DFT results

We ran PBE+D3(BJ) on CdMgSTe in #156 (+2% biaxial strain in the (0001) plane) and found that its lowest optical phonon at the zone centre (negative if imaginary) is 36.26 cm⁻¹.
We ran PBE+D3(BJ) on ordered Hf₀.₅Zr₀.₅Br₄ in #3 (remark: doubtful) and found that its hole mass (harmonic mean over directions) is 1.328 m_e.
We ran PBEsol on Rb3Ge3Br2ClI6 in Cm and found that its shortest distance from Br to its first shell of neighbours is 2.527 Å and its longest distance from Br to its first shell of neighbours is 2.552 Å.
When zinc-blende AlP in F-43m is calculated with LDA, the volume is 20.2 Å³ per atom.
We ran GW (G0W0@LDA) on SnHfS₂Se₂ in #156 (-2.4% biaxial strain in the (0001) plane) and found that its calculated band gap is 0.75 eV.
When cubic InP in #216 (+1.5% biaxial strain in the (001) plane) is calculated with CHGNet 0.3.0 (machine-learned potential), the lowest optical phonon at the zone centre (negative if imaginary) is 188.3 cm⁻¹.
When Bi2O2Te in I4/mmm is calculated with PBE, the elastic constant C33 is 94.75 GPa and the elastic constant C44 is 23.50 GPa.
We ran LDA on zirconium titanium tin telluride (ZrTi₂SnTe₈) in #12 (-2.25% uniaxial strain along [010]) and found that its calculated band gap is 0.00 eV.